DFT results

* Au substituting for Si at the Σ13 (510)[001] symmetric tilt grain boundary in diamond-cubic Si, substituting for Si 1.7 Å from the boundary plane, charge 0, one solute atom per 1.51 nm²: r²SCAN (remark: not checked against measurements) energy change on moving the solute from a substitutional site in bulk Si to the segregation site -0.70 eV